Simulation summary

Crystal & System & Theory & Remark & ¹¹⁵In isotropic hyperfine coupling constant [MHz] & ¹¹⁵In A-tensor principal value (smallest by absolute value) [MHz] & ¹¹⁵In hyperfine interaction along the principal axis of second-strongest coupling [MHz] & Principal value of A(¹¹⁵In) with the largest magnitude [MHz] \\
\hline
amorphous mixed oxide of indium, gallium and zinc in the atomic proportions 2:1:1 & In atom (neighbours O at 2.11, 2.17, 2.19, 2.19, 2.22 and 2.23 Å; nearest metal Ga at 3.02 Å; 3.42 Å from the defect) at interstitial H (charge 0; as H on metal; nearest metals Ga at 1.9 Å, Zn at 2.6 Å, Ga at 2.7 Å, Ga at 2.8 Å and In at 2.9 Å) & r2SCAN meta-GGA & a learned potential made the glass; this method's Ga and In couplings were 30 to 70% too small in two measured radicals; the isotropic part lacks core polarization; this form is never the stable one in HSE06 & -39.5 & -38.5 & -39.4 & -40.8 \\